DFT results

Crystal; Case; Method; Remark; Result
a-InGaZnO₄ (cooling rate 3 K/ps); "O atom (bonded to 2 In and 1 Ga; 3.87 Å from the defect) at an O vacancy holding two H (charge 0; as two H on metals; the missing O was bonded to 2 In and 1 Zn; nearest metals In at 2.0 Å, In at 2.1 Å, Zn at 2.2 Å, Ga at 2.9 Å and Zn at 3.3 Å)"; HSE06 on r2SCAN geometries; "such values missed their lab check; a learned potential made the glass"; ¹⁷O quadrupolar coupling constant C_Q 6.53 MHz
a free-standing (-101) film of 8 cation layers cut from monoclinic (P21/c) ZrO2; with 4 H2O taken up on each face per 35 Å² cell; PBEsol on r2SCAN+rVV10 geometries; "not checked against measurements; some molecules are loosely bound and turn easily; sensitive to the arrangement of H"; absolute vacuum-level difference between the two surfaces 0.00 eV